First-principles data

DFT-r2SCAN gives SiO2 (P6422) (+4.5% uniaxial strain along [1-100], other dimensions held) (remark: doubtful) a reciprocal of the direction-averaged inverse hole effective mass of 2.637 mₑ and a strain energy E_s of 17.52 meV/atom. DFT-PBEsol gives orthorhombic Ca2TiSnO6 (Pmm2, No. 25) a reciprocal of the direction-averaged inverse hole effective mass of 1.587 mₑ. DFT (LDA) gives 2H-YCuO2 (P63/mmc, No. 194) (under 9 GPa) (remark: doubtful) a reciprocal of the direction-averaged inverse hole effective mass of 1.696 mₑ. DFT-r2SCAN gives rhombohedral Li6SbBi (R-3m, No. 166) (-0.5% biaxial strain parallel to (0001)) a reciprocal of the direction-averaged inverse hole effective mass of 0.252 mₑ, a strain energy E_s of 0.413 meV/atom and an average in-plane normal stress (+ tensile, − compressive) of -0.455 GPa.